DFT results

Compound	Symmetry	Case	Functional	Remark	Surface energy [J/m2]	expt.
orthorhombic GaAlP2 (gallium aluminum phosphide)	Pmc2_1	(0 1 0) slab, 13.3-Å-thick slab	DFT-PBEsol	-	0.90	-
Li5Al4	P-3m1	(11-20) surface, 4.5 Å film	SevenNet-0 (machine-learned potential)	-	0.66	-
Ta2VC3	Immm	(001) surface, 4.7 Å film	DFT-PBE	-	3.56	-
hexagonal gallium nitride	-	(10-10) slab, 5.6-Å-thick slab	DFT-PBE	-	1.40	-
fcc aluminum	-	(0 0 1) slab, 8.0-Å-thick slab	MS2	doubtful: it includes the strain energy of another functional's geometry	1.13	Al (fcc, Fm-3m): mean surface energy 1.085 J/m² (polycrystal)
wurtzite ZnO	P63mc	(10-10) surface, 11.4 Å film	MACE-MPA-0+D3(BJ) (machine-learned potential)	-	1.21	-
orthorhombic ZrO2 (zirconia)	Pnma	(0 0 1) slab, 9.7-Å-thick slab	rigid-ion Morse (force field)	-	0.93	ZrO2 (monoclinic, P21/c): mean surface energy 2.9 J/m² (surface enthalpy, hydrated surface, averaged over facets, calorimetry on nanoparticles)
monoclinic dicopper tin trisulfide	-	(0 1 0) slab, 5.7-Å-thick slab	DFT-PBEsol	-	0.49	-
orthorhombic Ta2VCN2	Amm2	(0 1 0) slab, 17.8-Å-thick slab	rVV10	doubtful: it includes the strain energy of another functional's geometry	3.64	-
Ni3Sn	P63/mmc	(0001) surface, 6.3 Å film	SevenNet-l3i5 (machine-learned potential)	-	1.29	-
rhombohedral CuCrS2 (copper chromium disulfide)	R3m	(11-20) slab, 3.5-Å-thick slab	vdW-DF2	doubtful: it includes the strain energy of another functional's geometry	0.47	-
ZrTiPt2Si2	Pmn21	(100) surface, 3.8 Å film	PET-MAD-S 1.6+D3(BJ) (machine-learned potential)	-	2.62	-
hexagonal LaCuOS (lanthanum copper oxysulfide)	P-6m2	(11-20) slab, 6.0-Å-thick slab	PBE+U+D3	-	0.64	-
orthorhombic PdSn	-	(1 0 0) slab, 12.3-Å-thick slab	MACE-MPA-0 (machine-learned potential)	-	1.07	-
cubic MnS (manganese sulfide)	Fm-3m	(1 1 0) slab, 8.5-Å-thick slab	DFT-PBEsol	doubtful: it includes the strain energy of another functional's geometry	0.92	-
Sr2TiSnO6	P4/mbm	(100) surface, 5.7 Å film	DFT-PBE	-	0.79	-
orthorhombic MgZn2O3 (magnesium zinc oxide)	Cmc2_1	(1 0 0) slab, 14.6-Å-thick slab	rigid-ion Morse (force field)	-	1.28	-
trigonal WMoC (tungsten molybdenum carbide)	P3m1	(11-20) slab, 7.6-Å-thick slab	PET-OMAD-S (machine-learned potential)	-	3.38	-
orthorhombic Co2Cu3 intermetallic	Immm	(0 0 1) slab, 18.9-Å-thick slab	EAM (force field)	-	2.32	-
MoRuSi	F-43m	(110) surface, 8.1 Å film	DFT-r2SCAN	-	2.61	-
anatase-type iridium oxide	-	(0 0 1) slab, 7.2-Å-thick slab	MACE-MPA-0 (machine-learned potential)	-	1.37	-
trigonal B2NP	P3m1	(11-20) slab, 5.8-Å-thick slab	optB88-vdW	doubtful: it includes the strain energy of another functional's geometry	-0.24	-
LiLaBi2	P4/nmm	(100) surface, 4.5 Å film	PET-OMat-S (machine-learned potential)	-	0.62	-
cubic Cs2PtI6 (cesium platinum iodide)	Fm-3m	(1 1 1) slab, 13.0-Å-thick slab	DFT-PBEsol	-	0.07	-